Computed values

| formula | space group | system | method | remark | result |
|---|---|---|---|---|---|
| Rh | Fm-3m | Sb on Rh's site | DFT-r2SCAN | the same calculation in PBEsol missed its lab check | V_rel 5.5 Å³; formation energy sensitivity to equibiaxial tensile strain in the (111) plane, ∂E_form/∂ε -141 meV/%; strain coefficient of the formation energy for uniaxial stress along [100], tension positive -37 meV/% |
| single Na adatom on a free-standing pristine 1T-HfS2 monolayer | - | - | HSE06+rVV10 on r2SCAN+rVV10 geometries | not checked against measurements; may not be converged | through-sheet diffusion barrier from where the atom lands 5.33 eV |
| unsupported 5-cation-layer (111) slab cleaved from ferroelectric o-ZrO2 (Pca21) | - | P along c, 1 F⁻ adsorbed on the P+ surface and 1 F substituting for O on the P− surface per 46 Å² | one-shot HSE06 on r2SCAN+rVV10 orbitals and geometries | not checked against measurements | γ_surf (mean of both faces, relative to the crystal and free HF and H2O at 0 K) 0.73 J/m^2; energy above the monoclinic bulk (space group P21/c), with HF and H2O referenced to the free molecules at 0 K 269.9 meV per cation; bulk energy difference ΔE, parent phase minus monoclinic (P21/c) phase 62.4 meV per cation; ΔE per added surface charge pair vs. the bare slab (HF consumed, H2O released, ΔE < 0 is favorable) -2.962 eV; IE shift vs. bare film (from bulk E_v, avg. of both faces) -0.08 eV |
| splitting of ZnBr(g) into atomic zinc and atomic bromine | - | - | r2SCAN-D4//ωB97X-D3(BJ) | not checked against measurements | bond dissociation energy D_0 1.88 eV |
| a-InGaZnO (In:Ga:Zn = 3:1:1) | - | O atom (neighbours In at 2.07 Å (which has 5 O), In at 2.18 Å (6 O), In at 2.25 Å (6 O)), non-defective cell, melt-quench realization 4 | r2SCAN ΔSCF | not checked against measurements; a learned potential made the glass | O 1s core-level shift (CLS) from the mean O binding energy in the pristine film -0.74 eV |
| gas-phase dissociative electron attachment e⁻ + SiF2(SMe) → SiF2 + SMe⁻ | - | - | PBE0-D3(BJ)//ωB97X-D3(BJ) | not checked against measurements | minimum energy thermochemically required for the reaction at 0 K 0.11 eV |
| SrTiO3 in the amorphous state | - | reaction Sr-O + H2O → Sr-OH + H-O of one molecule with one Sr-O bond, minimum encountered when sampling such bonds | r2SCAN+rVV10 | this method missed its lab check on reaction energies; a learned potential made the glass; the search is unsure in glasses with a metal; the attacked bond doesn't fully break | overall reaction energy from the free gas molecule and guest-free glass to the product (negative if downhill) -1.18 eV |
| initially bare β-Si3N4(10-10), after adsorbing 6.8 HCl per nm² | - | 1.32 nm² cell | HSE06//r2SCAN+rVV10 | a rebuilt layer, which a real surface needn't reach | surface-modification-induced change in vacuum level relative to the electrostatic potential at the slab center -0.44 eV |
| the reaction MoO(CH3)Cl2* → Mo(CH3)Cl2* + O* on Mo(110) | - | - | harmonic transition-state theory on rev-vdW-DF2 | this method missed its lab check on barriers; an earlier saddle may be higher; further bonds break past the saddle | log₁₀(k_−1/s⁻¹), reverse step, per site with θ = 1 for each reacting adsorbate, T = 300 °C 8.8 |
| gaseous SiF3(NEt2) | - | name: (diethylamino)trifluorosilane | ωB97X-D3(BJ) | - | distance between the central Si atom and a coordinating F atom 1.584 angstrom; interatomic distance d(Si-N) 1.671 angstrom; smallest fluorine–silicon–fluorine angle 105 °; maximum bond angle θ(F-Si-F) 110 °; F-Si-N bond angle (min.) 110 °; largest F–Si–N bond angle 116 ° |
| amorphous Hf2Si2O5N2 | - | reaction Si-N + NH3 → Si-NH2 + H-N of one molecule with one Si-N bond, at one 1.7 Å bond picked as typical, with the attacked Si bonded to 2 O and 2 N, and the leaving N to 3 Si at angles of 122° and 123° to the bond, at the transition state | r2SCAN+rVV10 | a learned potential made the glass; the attacked bond doesn't fully break; a higher saddle may lie on the way | Bader charge on the attacked Si atom 3.16 e; leaving N Bader charge -2.14 e; Bader charge on the N atom of the molecule -1.51 e; net Bader charge on the transferring H 0.50 e |
| GaN(0001), with NH2 on three in four of the top Ga atoms and NH3 on the rest | - | band of the N-H stretch of hydrogen-bonded NH2 bonded to Ga (3 modes per cell), 1.0 nm² cell | DFT-PBEsol | the slab has an unscreened polarization field | average length of the stretching bonds 1.040 angstrom |
| aluminium | Fm-3m, No. 225 | substitutional Ge on the Al site at the (111) intrinsic stacking fault | RPBE on rescaled r2SCAN geometries (VASP) | not checked against measurements | ΔE_seg (site adjacent to the fault plane, nearest position, negative = segregation favored) -0.063 eV |
| second transition state in the aqueous cleavage of the In-O bond of In(OH)2(H2O)-OSn(OH)3 (a cluster model of an oxide of In, Ga, Zn or Sn, such as IGZO or ITO) by HF with H3O⁺ | - | 3 further explicit waters, etchant at 1 mol/L, its parts already together, a path on which the metal first binds the new group; at this point: In-O breaks | ωB97M-V/SMD//B3LYP-D4 | - | In-O Wiberg bond order (bond to the leaving group) 0.06; IAO charge on the central In atom 1.72 e; IAO-derived partial atomic charge on the O being displaced -0.87 e |
| zirconium disilicide | Cmcm, No. 63 | native silicon interstitial | PBEsol + transition-state theory with r2SCAN vibrations | the same calculation in r2SCAN missed its lab check on diffusion in compounds | log10 of the defect diffusion coefficient along the b axis in cm²/s at 300 °C -11.4 |
| gaseous HfF(NH3)⁻ | - | anion of: amminefluorohafnium | ωB97M-V//ωB97X-D3(BJ) | a ground state's spin is unsure; more diffuse functions might bind the anion more | ground-state multiplicity 3 |
| Ca and Si co-doped wurtzite AlN (8.33% and 8.33% of cation sites, respectively) | - | film orientation (0001), +2% biaxial strain, Al40Ca4Si4N48 simulation cell, one quasi-random structure | DFT (LDA) | the same calculation in r2SCAN+rVV10 missed its lab check | kt² 14.4 % |
| the aqueous cleavage of the In-Sb bond of In(OH)2(H2O)-SbH2 (a cluster model of InSb) by HBr | - | 3 further explicit waters, etchant at 1 mol/L, its parts already together, direct path with no adduct | ωB97M-V/SMD//B3LYP-D4 | this method missed its lab check; the change with temperature is unreliable; a lower path may exist; the metal has fewer neighbors than in many solids, so may react far more easily than its film; the metal may hold too few waters; ωB97M-V's barriers on metals are below measured ones | effective activation Gibbs energy at 80 °C (maximum rise above the lowest preceding minimum, reactants and off-path minima included) 145.8 kJ mol⁻¹; log₁₀(k_TST/s⁻¹) per bond (80 °C, [preassociated etchant] = 1 M) -8.7 |
| PF2O* on Co(0001) | - | - | rev-vdW-DF2 | - | shortest O–Co bond length between adsorbate and surface 2.13 angstrom; shortest P–Co bond length between adsorbate and surface 2.10 angstrom; O–P bond length in the adsorbate 1.57 angstrom; P–F bond length in the adsorbate 1.59 angstrom |
| divacancy formed by removing two adjacent O atoms from the same plane of a free-standing SnO monolayer | - | - | rev-vdW-DF2 | such values missed their lab check | (0/+1) CTL above the VBM 1.06 eV; (0/+1) CTL below the CBM 1.99 eV; Fermi-level position of the +1/0 charge-state transition, with the vacuum level as zero -4.52 eV; (−1/0) CTL above the VBM 2.47 eV; (−1/0) CTL below the CBM 0.58 eV; Fermi-level position of the 0/-1 charge-state transition, with the vacuum level as zero -3.11 eV |
| lone Ir atom on a substrate-free pristine 1H-MoTe2 single layer | - | at the site where it adsorbs | r2SCAN+rVV10 | this method missed its lab check | vertical distance from the sheet midplane 2.79 angstrom |
| gas-phase dissociation Si2H5(NiPr2)⁻ → SiH3SiH2N(CH(CH3)2)CHCH3⁻ (rearranged) + CH3 | - | parent molecule: (diisopropylamino)disilane | ωB97M-V//ωB97X-D3(BJ) | not checked against measurements; the ion is at best metastable | dissociation energy at 0 K 1.44 eV |
| Co at the Σ3 (111)[1-10] symmetric tilt grain boundary (coherent twin) in fcc Cu | - | substituting for Cu, 6.02 solute atoms per nm² | PBEsol + Landauer transport | the same calculation in r2SCAN missed its lab check on pure metals' clean boundaries; the solute hardly binds there; the solute's site lies off the boundary plane; the functionals differ widely on the added resistance; what a magnetic solute adds depends strongly on the functional; may not be converged | change in specific resistance relative to the clean grain boundary 0.295 fΩ m²; area-normalized resistance 0.321 fΩ m²; electron reflection coefficient R (mean) 26.4 %; Landauer conductance per unit area 0.8209 ×10¹⁵ S/m² |
| trisilylamine adsorbed on bare Si0.5Ge0.5(100), with buckled dimers (p(2×2)) | - | coverage 0.82 per nm², reacted: split into SiH3 (on Ge) and Si2NH6 (on Si), 1 Si-N bond opened | r2SCAN+rVV10 | this method missed its lab check; one random arrangement of the alloy; other products may be lower | reactive adsorption energy E_ads vs. gas-phase adsorbate (more negative = stronger binding) -2.08 eV |
| gaseous Si(SiH3)Cl2 | - | name: dichloro(silyl)silicon | ωB97X-D3(BJ) | - | Hirshfeld charge of the silicon centre 0.19 e; Hirshfeld group charge q(silyl) 0.04 e; Hirshfeld partial charge on each chlorine atom -0.12 e; Hirshfeld spin population on the central Si atom 0.66; integrated Hirshfeld spin density on the silyl group 0.14; Hirshfeld spin density on each chlorine atom 0.10 |
| tetragonal (P42/nmc) phase of ZrO2 doped with Lu on 6.25% of cation sites, with 1.56% of the O sites vacant for charge compensation | - | epitaxial constraint: polar phase (001), biaxial strain -2%, orientation of lowest energy for this phase, 1 SQS, Zr30Lu2O63 | DFT-PBEsol | not checked against measurements | smallest pseudocubic lattice constant 4.960 angstrom; intermediate-length cell edge in the pseudocubic setting 5.117 angstrom; longest edge of the pseudocubic cell 5.155 angstrom |
| nickel | Fm-3m, No. 225 | atomic O_ads on the (111) face, unreconstructed vicinal (557) surface with A-type steps (close-packed, square microfacet), terrace width 12.0 Å, one O per 7.3 Å of step length, O in the hcp hollow site at the terrace center, bound to 3 terrace Ni atoms | DFT-PBEsol | - | height h above the ideal (unrelaxed) terrace 1.17 angstrom; closest O-Ni contact 1.81 angstrom |
| tetragonal P4mm PbTiO3(001) slab between two Co-terminated CoAl(001) contacts held at the same potential | - | 17 cation-containing layers, TiO2 facing the electrodes, CoAl of CsCl type strained into registry with the film, atomically abrupt, monodomain | RPBE on r2SCAN+rVV10 geometries | the same calculation in HSE06 missed its lab check; carriers spilled into the film in r2SCAN+rVV10, so barriers and fields reflect a pinned band edge, not the interface | E_C − E_F at the interface that the polarisation points away from 0.74 eV; φ_Bn at the interface where P points from the film into the electrode -0.30 eV; p-type SBH (polarization away from the interface) 0.99 eV; E_F − E_V at the interface that the polarisation points towards 2.04 eV |
| bare Ru(0001) surface | - | reaction Ru(EtCp)(dmpd) → C14H19Ru* + H* (by C-H scission; Ru(EtCp)(dmpd) = (2,4-dimethylpentadienyl)(ethylcyclopentadienyl)ruthenium) at a full inhibitor layer of 3-hexyne (bound by hexyne → C6H9* + ½ H2; 3.2 per nm²), 1.57 nm² surface unit cell | optB88-vdW//r2SCAN+rVV10 | not checked against measurements; a product has no bond to the surface, and might desorb | reaction energy from the separated reactants to the adsorbed products 0.53 eV |
| gaseous Si(CF3)F | - | name: fluoro(trifluoromethyl)silicon | ωB97X-D3(BJ) | - | interatomic distance d(Si-C) 1.986 angstrom; distance between the central Si atom and a coordinating F atom 1.606 angstrom; C–Si–F interatomic angle 95 ° |
| amorphous Al2O3 with 7.2 OH/nm² | - | (benzene)(1,3-cyclohexadiene)ruthenium adsorbed, 1.11 nm² surface unit cell | ωB97M-V//r2SCAN+rVV10 | not checked against measurements; includes a surface proton's move; one patch of a glass that a learned potential made; the slab has a lower form | molecular ΔE_ads (negative for binding) -1.08 eV |
| nickel monosilicide | Pnma, No. 62 | free-standing (100) slab, 0.77 nm thick,, 12 atomic planes, both surfaces ending in Si 0.87 Å above the adjacent Ni plane as cut, ordered O overlayer adsorbed on the upper surface at 5.4 atoms nm⁻², current in the [010] direction at 300 K, from atomic-sphere projections | DFT-r2SCAN | - | layer-resolved ballistic conductance fraction (layer 12 from the top, Si plane) 4.4 % |